crystal & space group & theory & DOS(E$_F$) [per eV per atom] \\
\hline
cubic MnCuZnGa & No. 216 & DFT (r2SCAN) & 0.39 \\